Calculated properties

## oxidative addition reaction Ru(CO)₄ + Si₂H₆ → Ru(SiH₃)₂(CO)₄ in the gas phase
transition-state theory with Eckart tunneling on PBE0-D3(BJ)//ωB97X-D3(BJ) results
remark: the same calculation in ωB97M-V missed its lab check on rates; overstated, as the saddle lies below the reactants; may be far slower at low pressure
decadic logarithm of the reaction rate constant in cm³ per molecule per second at 100 °C in the high-pressure limit: -12.2
decadic logarithm of the reaction rate constant in cm³ per molecule per second at 200 °C in the high-pressure limit: -12.8
decadic logarithm of the reaction rate constant in cm³ per molecule per second at 300 °C in the high-pressure limit: -13.2
decadic logarithm of the reaction rate constant in cm³ per molecule per second at 400 °C in the high-pressure limit: -13.4